Calculated properties

When Al2Mn [I4/mmm] is calculated with PBEsol, the largest site-resolved magnetic moment is 1.15 Bohr magnetons, the magnetic polarization J is 0.00 T, the magnitude of the spin polarisation P at the Fermi energy is 0.00 % and the energy by which FM order is favored over the best competing order is -10 meV per magnetic atom.
When PbPt2Tb2 [P4/mbm] is calculated with r2SCAN, the shear modulus μ is 38 GPa and the Young's modulus is 102 GPa.
We ran r2SCAN on the Ti8RhAl15O40 (10-1) surface [Cm] and found that its E_surf is 1.02 J/m^2.
We ran r2SCAN on the Ga7Ag8BSe8S8 (010) surface [P1] and found that its E_surf is 0.36 J/m^2.